First-principles data

PBEsol run on CsKH2Br4 (space group I422) finished: incompressibility = 12 GPa
PET-OMAD-S (machine-learned potential) run on AlCaCuZn (space group R3m, No. 160) finished: incompressibility = 53 GPa
r2SCAN run on Sr3CaMgIn3 (space group R3m) finished: incompressibility = 30 GPa
PBEsol run on Al2O6Sr3 (space group I4/mmm, No. 139) finished: incompressibility = 131 GPa
MACE-MPA-0 (machine-learned potential) run on La3RhO7 (space group Cmcm) finished: incompressibility = 105 GPa
PBEsol run on CrV4W (space group P2/m, No. 10) finished: incompressibility = 230 GPa
PBEsol run on Ag3Au2 (space group C2/m, No. 12) finished: incompressibility = 140 GPa
MACE-MPA-0 (machine-learned potential) run on C3Mo4N5Ti4 (space group P3m1, No. 156) finished: incompressibility = 334 GPa
MACE-MPA-0 (machine-learned potential) run on La2Mg3Sr (space group P4/mmm, No. 123) finished: incompressibility = 32 GPa
SevenNet-0+D3(BJ) (machine-learned potential) run on Au3O6Tl (space group C2/m, No. 12) finished: incompressibility = 66 GPa
r2SCAN+D3(BJ) run on Sb2Te5 (space group C2/m) finished: incompressibility = 11 GPa
MACE-MPA-0 (machine-learned potential) run on Fe2RuCo5Ni2 (space group Cm) finished: incompressibility = 181 GPa